[DFT-PBEsol] L12 Pt3Sn, under 3 GPa pressure: elastic stiffness constant C44 = 85.05 GPa, VRH Poisson's ratio = 0.364, longitudinal sound speed in the polycrystalline material = 4.332 km s⁻¹, polycrystalline shear wave velocity = 2.000 km s⁻¹, Debye temperature from elastic constants = 266.9 K